First-principles data

Formula  Symmetry  Case  Method  Result
rhombohedral Cu₂Zn₃  R3̄m, rhombohedral  -  DFT (r2SCAN)  density 8.439 g/cm³; mean distance to the nearest neighbour 2.519 Å; lattice constant a 4.148 Å; lattice constant c 12.81 Å; mean distance from the Cu site to its 14 nearest neighbours 2.716 Å
rhombohedral SrIrZn₂  R3m, rhombohedral  -4.5% biaxial strain in the (0001) plane  hybrid DFT (HSE06)  lowest optical phonon at the zone centre (negative if imaginary) 52.17 cm⁻¹